Simulation summary

amorphous oxide of In and Ga in the atomic ratio 1:1, O atom (bonded to 3 Ga; 3.55 Å from the defect) at interstitial H (charge -1; as a hydroxyl; nearest metals In at 2.6 Å, In at 2.7 Å, Ga at 2.8 Å, In at 2.8 Å and In at 3.0 Å); r2SCAN (remark: such values missed their lab check; a learned potential made the glass; the structure isn't a minimum in HSE06; metals trap two of the electrons, and in HSE06 such forms are almost never as stable as charge +1; includes a lasting rearrangement of the glass); ¹⁷O quadrupole coupling constant (C_Q): 6.33 MHz; EFG asymmetry parameter η: 0.46
InGaZnO4 in a low-density amorphous state at 5.53 g/cm³, O atom (bonded to 2 In, 1 Ga and 1 Zn; 2.94 Å from the defect) at an O vacancy (charge 0; the missing O was bonded to 2 In and 2 Zn; nearest metals In at 1.6 Å, In at 1.9 Å, Zn at 2.4 Å, Zn at 3.1 Å and Ga at 3.6 Å); LAK on r2SCAN geometries (remark: such values missed their lab check; a learned potential made the glass); ¹⁷O quadrupole coupling constant (C_Q): -3.18 MHz